amorphous HfO2 with a surface F density of 6.7 nm⁻², MoO2Cl2 adsorbed on a full inhibitor layer of (dimethylamino)trimethylsilane (bound by SiMe3(NMe2) + F* → C2H6N* + SiC3H9F; 2.5 per nm²), 10 Pa gas pressure, 1.19 nm² cell by transition-state theory on optB88-vdW//r²SCAN+rVV10 (remark: not checked against measurements; one patch of a glass that a learned potential made; the slab has a lower form; with estimated vibrations) -> log10 of the fractional coverage of physisorbed or chemisorbed intact molecules in equilibrium with the gas at 400 °C, not counting reactions -5.4